DFT results

Crystal & System & Theory & Local magnetic moment in the atomic spheres of the S at 8.59 fs [μ_B] & Local magnetic moment in the atomic spheres of the S at 18.82 fs [μ_B] & Local magnetic moment in the atomic spheres of the S at 32.4 fs [μ_B] & Local magnetic moment in the atomic spheres of the S at 47.91 fs [μ_B] & Local magnetic moment in the atomic spheres of the S at 72.15 fs [μ_B] & Local magnetic moment in the atomic spheres of the S at 101.88 fs [μ_B] \\
\hline
initially clean Mo(110) with 1.2 S atoms added per nm² & recoil ejection of S from the surface, kick along the outward normal to the S atom, which has 4 S-Mo bonds to the surface and is outermost, 0.84 nm² cell at 0 K, one trajectory after a recoil of 6.759 eV & r2SCAN molecular dynamics & 0.00 & 0.00 & 0.52 & 0.76 & 0.91 & 0.97 \\